Calculated properties

HSE06 hybrid DFT predicts that Na2NiO6Pu (space group P2_1/c) has a theoretical energy band gap of 1.33 eV.

r²SCAN+rVV10 gives C11H10CdN2O5 (space group P-1) a stiffness coefficient c45 of 7.0 GPa, a stiffness coefficient c46 of 2.7 GPa and a stiffness coefficient c56 of 3.1 GPa.

r2SCAN meta-GGA gives InOSnY4 (space group Cmcm) a magnetic polarization J of 0.053 T and a spin polarization P at the Fermi energy of 70 %.

r²SCAN+rVV10 gives GeMnS4 (space group C2/m) a shear modulus μ of 26.4 GPa, a Young modulus of 65.0 GPa, a Poisson's ratio (μ) of 0.23, a mass per unit volume of 3.71 g/cm^3, a bulk modulus −V(∂P/∂V) of 27.1 GPa and an AU of 6.9.